Relaxed structures from a DFT study of the reaction Ru(CH3C(CH)CHC(CH2)CH3)* → Ru* + CH3C(CH)CHC(CH2)CH3* on Ru(10-15) precovered with 13.3 O per nm²

They can include metastable forms and reference structures, such as a clean host or a free molecule. Learned potentials proposed many of the starting structures, and made any amorphous part.

A slab (O18Ru80), relaxed in rev-vdW-DF2 with the first 40 atoms held:
98
Lattice="12.5651 0 0 -1.1695 10.7792 0 0 0 25" pbc="T T F"
Ru 6.883 0.747 6
Ru 6.591 3.442 6
Ru 6.299 6.136 6
Ru 6.006 8.831 6
Ru 0.308 0.034 6.134
Ru 0.016 2.728 6.134
Ru -0.276 5.423 6.134
Ru -0.569 8.118 6.134
Ru 4.544 1.856 6.803
Ru 4.252 4.551 6.803
Ru 3.96 7.246 6.803
Ru 3.667 9.941 6.803
Ru 10.535 1.143 6.937
Ru 10.242 3.838 6.937
Ru 9.95 6.533 6.937
Ru 9.657 9.227 6.937
Ru 2.498 0.271 7.607
Ru 2.205 2.966 7.607
Ru 1.913 5.661 7.607
Ru 1.621 8.355 7.607
Ru 8.196 2.252 7.741
Ru 7.903 4.947 7.741
Ru 7.611 7.642 7.741
Ru 7.318 10.337 7.741
Ru 0.159 1.381 8.411
Ru -0.134 4.075 8.411
Ru -0.426 6.77 8.411
Ru -0.718 9.465 8.411
Ru 6.149 0.667 8.544
Ru 5.857 3.362 8.544
Ru 5.564 6.057 8.544
Ru 5.272 8.752 8.544
Ru 10.385 2.49 9.214
Ru 10.092 5.185 9.214
Ru 9.8 7.88 9.214
Ru 9.508 10.574 9.214
Ru 3.81 1.777 9.348
Ru 3.518 4.471 9.348
Ru 3.225 7.166 9.348
Ru 2.933 9.861 9.348
Ru 8.314 0.932 10.001
Ru 8.05 3.599 9.983
Ru 7.777 6.298 9.987
Ru 7.458 8.961 9.988
Ru 1.772 0.159 10.106
Ru 1.457 2.863 10.097
Ru 1.174 5.566 10.087
Ru 0.869 8.307 10.131
Ru 5.705 4.713 10.821
Ru 5.407 7.372 10.768
Ru 5.078 10.125 10.793
Ru 5.971 1.974 10.861
Ru 11.097 9.362 10.941
Ru 11.998 1.285 10.975
Ru 11.698 4.011 10.967
Ru 11.392 6.685 10.956
Ru 3.152 8.481 11.54
Ru 3.683 3.183 11.569
Ru 3.372 5.727 11.584
Ru 8.724 10.47 11.623
Ru 3.933 0.323 11.724
Ru 9.711 2.448 11.8
Ru 9.38 5.124 11.78
Ru 9.035 7.875 11.791
Ru 1.068 6.727 12.327
Ru 1.624 1.67 12.391
Ru 1.329 4.196 12.524
Ru 6.858 6.252 12.543
Ru 6.621 8.915 12.467
Ru 7.269 3.511 12.568
Ru 7.622 0.8 12.698
Ru 0.972 9.295 12.865
O 3.565 1.856 13.046
O 8.674 6.45 13.146
O 9.56 0.942 13.152
O 9.114 3.775 13.184
Ru 4.679 7.298 13.205
Ru 11.98 2.632 13.313
Ru 4.993 4.763 13.334
Ru 11.673 5.471 13.318
O 2.399 7.838 13.274
Ru 11.306 8.1 13.43
Ru 10.537 10.657 13.434
O 1.11 0.05 13.451
Ru 4.452 10.039 13.53
O 9.576 8.953 13.57
O 2.514 10.326 13.586
Ru 5.422 2.008 13.751
O 1.312 2.855 13.979
O 1.011 5.568 13.955
O 6.387 10.023 14.04
O 7.317 2.254 14.113
O 11.247 3.953 14.428
O 10.771 6.595 14.518
O 0.209 8.512 14.484
O 11.767 1.226 14.658
O 4.84 3.617 14.722
O 5.484 0.565 14.941
